Simulation summary

Formula & Symmetry & System & Method & Remark & Result \\
\hline
corundum (alumina) & - & selenium substitutional on oxygen, spin magnetic moments of 0 and 1 μB in charge states +4 and +3, respectively & r²SCAN & it has rearranged away from the named sites; one charge is never the lowest (negative U); an unsure charge correction; this method missed its lab check & (+4/+3) transition level above the valence band 2.31 eV; (+4/+3) transition level below the conduction band 4.84 eV \\
orthorhombic ordered Hf$_{0.5}$Zr$_{0.5}$O$_{2}$ & Cmmm & titanium interstitial & DD-RSH-CAM & a lower state may be missing; less sure for a partly filled d or f shell; this method missed its lab check & (+4/+3) transition level above the valence band 3.42 eV; (+4/+3) transition level below the conduction band 3.04 eV; (+3/+2) triple donor level above the valence band 4.76 eV; (+3/+2) triple donor level below the conduction band 1.69 eV; (+2/+1) double donor level above the valence band 5.24 eV; (+2/+1) double donor level below the conduction band 1.22 eV \\
ZrO2 & Pca21 & Mo on Zr's site & G₀W₀@r²SCAN + r²SCAN relaxation energies & less sure for a partly filled d or f shell; the host's gap may be too narrow; not converged with the cell's size; not checked against measurements & (+2/+1) double donor level above the valence band 2.33 eV \\
orthorhombic disilicon dinitride oxide (Si$_{2}$ON$_{2}$) & Cmc2$_{1}$ & fluorine substitutional on oxygen & HSE06 & the carriers may be the host's own; the host's gap may be too narrow; this method missed its lab check & (+1/-1) transition level above the valence band 3.88 eV; (+1/-1) transition level below the conduction band 2.72 eV \\